Calculated properties

formula	symmetry	functional	elastic constant C33 [GPa]	elastic constant C44 [GPa]	Poisson's ratio (Hill average)	Vickers hardness (empirical estimate) [GPa]	longitudinal speed of sound in a polycrystal [km/s]	transverse speed of sound in a polycrystal [km/s]
SnGe4SiN8	I-4, no. 82	PBEsol	250.7	125.8	0.297	13.23	7.343	3.948